Calculated properties

Crystal  Symmetry  System  Method  Remark  Result
GaAl7N8  Cm  Ba on Al's site, an ordered alloy, on the 2a site with 4 N neighbours at a mean 1.90 Å  DD-RSH-CAM  a lower state may be missing; a further charge may be stable; this method missed its lab check  highest stable charge 3 e; lowest stable charge -1 e
chlorine transfer from SiBr3Cl* to the Sc/Si-terminated ScSi(010) surface (c < a < b axis convention) to give SiBr3* and Cl*  -  -  r2SCAN+rVV10//rev-vdW-DF2  not checked against measurements  reaction energy (each species adsorbed separately) -1.40 eV